Simulation summary

| Crystal | Space group | Theory | Remark | Highest-frequency Γ mode without LO–TO splitting [1/cm] |
|---|---|---|---|---|
| body-centered tetragonal NbO<sub>2</sub> | I4<sub>1</sub>/a | HSE06 | without LO-TO splitting | 835 |